Simulation summary

adlayer of SiCl on Si-terminated IrSi(011) (axes b < a < c), periodic surface cell of 1.57 square nanometres; optB88-vdW//rev-vdW-DF2 (remark: not checked against measurements); mean formation energy per adsorbate (0.6 per nm², against SiH4(g), HCl(g) and H2(g)): -1.80 eV; mean formation energy per adsorbate (2.5 per nm², against SiH4(g), HCl(g) and H2(g)): -2.06 eV; mean formation energy per adsorbate (3.8 per nm², against SiH4(g), HCl(g) and H2(g)): -2.05 eV; mean formation energy per adsorbate (5.1 per nm², against SiH4(g), HCl(g) and H2(g)): -2.03 eV; mean formation energy per adsorbate (5.7 per nm², against SiH4(g), HCl(g) and H2(g)): -1.93 eV; mean formation energy per adsorbate (6.4 per nm², against SiH4(g), HCl(g) and H2(g)): -1.84 eV
indium arsenide, C(In) center, 1×10²⁰ cm⁻³ of defects in the +1 charge state, neglecting phonon-carrier scattering; r²SCAN + T-matrix and Boltzmann transport (remark: this method missed its lab check on dopants that give free carriers; the defect's scattering is probably a little low; the host's gap nearly or wholly closes in this functional); lattice thermal conductivity at 300 K (with only the defect's force-constant change): 15.8 W/(m K)